Calculated properties

Crystal; Symmetry; System; experiment; Theory; Remark; Result
TlTaF6; R-3m; -; -; r2SCAN; -; "mass density 6.12 g/cm³; formation energy with respect to competing phases 6 meV atom⁻¹; cohesive energy 5.12 eV/atom"
Sc3Hf11C13; R-3m, No. 166; isolated O impurity; -; r2SCAN; -; "enthalpy of solution of O substituting for C -8.14 eV; solution energy of O on the C site at saturation -1.29 eV; change in supercell volume on replacing one carbon atom with oxygen -7.3 Å^3"
Sr5In2Al3Sn; P-6m2, No. 187; (0001)-oriented surface; -; r2SCAN; on the Sr side of (0001), next to In and Sr; "E_a(H2(g) dissociative adsorption, r2SCAN) 0.47 eV; H2 dissociated-state energy with the fragments next to each other (r2SCAN meta-GGA) -0.29 eV; transition-state energy E_TS for dissociative adsorption of H2 (r²SCAN) 0.47 eV"
Zr3SnO8; P-43m, No. 215; -; -; r2SCAN; -; "mass density 6.41 g/cm³; formation energy with respect to competing phases 48 meV atom⁻¹; cohesive energy 6.81 eV/atom"
Pd2Bi3; P6_3/mmc, No. 194; -; -; r2SCAN; -; "mass density 11.24 g/cm³; formation energy with respect to competing phases 35 meV atom⁻¹; cohesive energy 3.22 eV/atom; DOS at the Fermi level 0.45 per eV per atom"
Ca3VO4; I4/mmm, No. 139; -; -; r2SCAN+U; -; V/N 12.8 Å³ per atom
Th3Au4Sn4; I-42m; -; -; r2SCAN; -; V/N 28.6 Å³ per atom
TlZr2S4; P2_1/m, No. 11; -; -; r2SCAN; -; V/N 26.0 Å³ per atom
Bi2O5; C2/c, No. 15; -; -; r2SCAN; -; E_form -0.73 eV/atom
Pd3Ge; Pnma; (110) surface; -; r2SCAN; -; surface energy 1.40 J/m^2
Zn4In3Al3Sb2N12; P1; -; -; r2SCAN+rVV10; -; total magnetic moment per atom 0.00 μB/atom
Al16O23; P1, No. 1; -; -; derived from HSE06, and from the study of self-trapping (r2SCAN+rVV10, with the carrier's self-interaction removed); -; computed energy gap minus the level depth of the self-trapped hole polaron 1.65 eV
B2 CoAl; Pm-3m, No. 221; -; density 6.14 g/cm³ (B2, from lattice parameters); r2SCAN; -; "mass density 6.27 g/cm³; formation energy with respect to competing phases -98 meV atom⁻¹; cohesive energy 4.70 eV/atom; DOS at the Fermi level 0.18 per eV per atom"
Cu3Cd2Zn2GaAl2Te8Se2; C2; interstitial H; -; the study of a defect (r2SCAN, against HSE06's band edges); -; defect formation energy (DFE) with E_F at the center of the band gap, under defect-favoring growth conditions 1.94 eV
Ta5Sb4; I4/m, No. 87; -; -; r2SCAN; -; "mass density 12.18 g/cm³; formation energy with respect to competing phases -36 meV atom⁻¹; cohesive energy 5.76 eV/atom; DOS at the Fermi level 0.40 per eV per atom"
Ba12Sr4Ca7Mo8O45(BO3); P1, No. 1; -; -; HSE06; -; computed VBM–CBM gap 1.13 eV
Mo3(P2O7)2; P1; -; -; r2SCAN+U; -; total magnetic moment per atom 0.00 μB/atom
PbS2; I4/mcm; -; -; r2SCAN+rVV10; -; V/N 23.4 Å³ per atom
Mn2Fe3; C2/c, No. 15; (20-1)-oriented surface; -; r2SCAN; -; surface energy 1.98 J/m^2
YTh2C6; C2/c; -; -; r2SCAN; -; V/N 15.2 Å³ per atom
MgPt; P2_13, No. 198; -; -; r2SCAN; -; total magnetic moment per atom 0.00 μB/atom
Mn3Hf2N5; R-3m; -; -; r2SCAN; -; V/N 11.1 Å³ per atom
KTl3Bi2O2(BO3)2; P1, No. 1; -; -; r2SCAN; -; computed minimum vertical gap between the valence and conduction bands 2.97 eV
K3PtF; Pm-3m, No. 221; -; -; r2SCAN; -; V/N 26.1 Å³ per atom